{"formula": "near-interface Zr_Al in an a-ZrO2/a-Al2O3 stack", "case": "2.0 Å from interface 1 in a-Al2O3, coordinated by 5 O", "xc": "r2SCAN", "remark": "one site in one model; shallow levels aren't counted", "stable defect charge from VBM to CBM of amorphous ZrO2 [e]": 1}